Calculated properties

Rh2WO6 (space group P42/mnm), (110) surface
functional: r2SCAN+rVV10
work function Φ: 5.90 eV

Be₃SiB₂ (space group Pnma), (011) surface plane
functional: r2SCAN
work function Φ: 3.93 eV

Mn₂MoC₂ (space group Cmcm), (011) surface plane
functional: r2SCAN
work function Φ: 4.15 eV

NiCo₃ (space group P6₃/mmc), (0001) surface plane
functional: r2SCAN
work function Φ: 4.93 eV

Sn₂CdAs₂ (space group I4₁/amd), (001) surface plane
functional: r2SCAN+rVV10
work function Φ: 3.97 eV

Ti₃BO (space group Pnma), (121) surface plane
functional: r2SCAN
work function Φ: 3.15 eV

Re₃Zr₃Si₂B (space group P6̄2m), (101̄0) surface plane
functional: r2SCAN
work function Φ: 4.08 eV

PtZr₄Si₄ (space group C2/m), (112̄) surface plane
functional: r2SCAN
work function Φ: 4.45 eV

Pb₃Zr₅Si (space group P6₃/mcm), (101̄0) surface plane
functional: r2SCAN
work function Φ: 4.22 eV

CoMn₃ (space group Cmcm), (131) surface plane
functional: r2SCAN
work function Φ: 3.84 eV

MnW₆Nb₂ (space group P3̄m1), (101̄3) surface plane
functional: r2SCAN
work function Φ: 4.71 eV

CoYGe₂ (space group Cmcm), (131) surface plane, NSP calculation
functional: r2SCAN
work function Φ: 4.13 eV

NiSi₂ (space group Fm3̄m), (110) surface plane, NSP calculation
functional: r2SCAN
work function Φ: 4.61 eV
experiment: NiSi2 (Fm-3m): work function = 5.03 eV

Mn₂PrSi₂ (space group I4/mmm), (105) surface plane
functional: r2SCAN
work function Φ: 3.58 eV

MnMo₃ (space group P4/mmm), (111) surface plane
functional: r2SCAN
work function Φ: 4.00 eV

Fe₆Mn₂Ta (space group R3̄), (21̄1̄3) surface plane
functional: r2SCAN
work function Φ: 4.51 eV